{"compound": "hydroxylated monoclinic HfO2 (001) facet with 7.6 μ-OH groups per nm²", "system": "F atom (bonded to C; F-C 1.34 Å; one of 3 alike) of intact adsorbed hexafluoroacetylacetone (enol), coverage 0.95 per nm²", "method": "PBEsol ΔSCF on r2SCAN+rVV10 geometries", "remark": "not checked against measurements; at best metastable, as a reacted form is lower", "F 1s chemical shift relative to F bonded to C in gas-phase Hhfac, mean over 3 alike atoms [eV]": -1.42}